Computed values

Crystal	Symmetry	Case	Theory	Result
Al1 In1 Mg1 Te4	I-4	-	r2SCAN	bulk modulus B_0 27 GPa
InVO4	Cmcm	-	HSE06	calculated E_gap 4.70 eV
Gd3 Ni8 Sn4	P63mc	-	r2SCAN	bulk modulus B_0 119 GPa
Fe1 O3 Ti1	Cc	-	r2SCAN+U	calculated E_gap 1.72 eV
hexagonal antiperovskite Ba3SbN	P63/mmc	-	r2SCAN+rVV10	modulus of rigidity 16 GPa; E-modulus 42 GPa
B2 CaO	-	-	r2SCAN	magnetic moment 0.00 μB/atom
ordered AgI1.5Cl0.5	P-1	-	HSE06	calculated E_gap 1.75 eV
Ca6 O8 Sn1	Fm-3m	no spin	r2SCAN+rVV10	modulus of rigidity 72.4 GPa; E-modulus 178 GPa